First-principles data

LaF2 [P63/mmc, No. 194] | HSE06+D3 | wavenumber of the most intense Raman band calculated with HSE06 407 cm-1 | HSE06-calculated scattering efficiency S of the strongest Raman band above 50 cm⁻¹ 160.6 10⁻⁹ per cm and steradian | sum of HSE06 scattering efficiencies of all Raman peaks above 50 cm⁻¹ excluding longitudinal optical phonons 251.6 10⁻⁹ per cm and steradian | fraction of the total integrated Raman intensity in the strongest peak (HSE06) 64 % | highest zone-centre vibrational wavenumber from HSE06, excluding the LO shift 422 cm-1
TeO2 [P212121, No. 19] | hybrid DFT (HSE06) (remark: with a line 67% as strong at 419 cm⁻¹) | wavenumber of the most intense Raman band calculated with HSE06 691 cm-1
Zr6CBr12 [R-3, No. 148] | hybrid DFT (HSE06) | wavenumber of the most intense Raman band calculated with HSE06 280 cm-1 | HSE06-calculated scattering efficiency S of the strongest Raman band above 50 cm⁻¹ 2224.6 10⁻⁹ per cm and steradian | sum of HSE06 scattering efficiencies of all Raman peaks above 50 cm⁻¹ excluding longitudinal optical phonons 9274.6 10⁻⁹ per cm and steradian | fraction of the total integrated Raman intensity in the strongest peak (HSE06) 24 % | highest zone-centre vibrational wavenumber from HSE06, excluding the LO shift 668 cm-1
TiMgN2 [R-3m, No. 166] | hybrid DFT (HSE06) (remark: with a line 81% as strong at 711 cm⁻¹) | wavenumber of the most intense Raman band calculated with HSE06 492 cm-1
SrLa2O6 [C2/m, No. 12] | hybrid DFT (HSE06) | wavenumber of the most intense Raman band calculated with HSE06 944 cm-1 | HSE06-calculated scattering efficiency S of the strongest Raman band above 50 cm⁻¹ 116.8 10⁻⁹ per cm and steradian | sum of HSE06 scattering efficiencies of all Raman peaks above 50 cm⁻¹ excluding longitudinal optical phonons 416.3 10⁻⁹ per cm and steradian | fraction of the total integrated Raman intensity in the strongest peak (HSE06) 28 % | highest zone-centre vibrational wavenumber from HSE06, excluding the LO shift 944 cm-1
CaLaO3F [Cm, No. 8] | hybrid DFT (HSE06) (remark: with a line 65% as strong at 356 cm⁻¹) | wavenumber of the most intense Raman band calculated with HSE06 952 cm-1
Zr6CCl12 [R-3] | hybrid DFT (HSE06) (remark: with a line 66% as strong at 228 cm⁻¹) | wavenumber of the most intense Raman band calculated with HSE06 211 cm-1